{"formula": "InCl3 adsorbate on bixbyite In2O3(111) bearing 10.1 F per nm² from fluorination", "case": "coverage 0.56 per nm², intact", "xc": "ωB97M-V//r²SCAN+rVV10", "remark": "not checked against measurements; one of several forms of this termination; counts from the monomer, though the vapour can be largely dimers; a bond of the surface opens", "adsorption energy (negative if bound) [eV]": -2.40}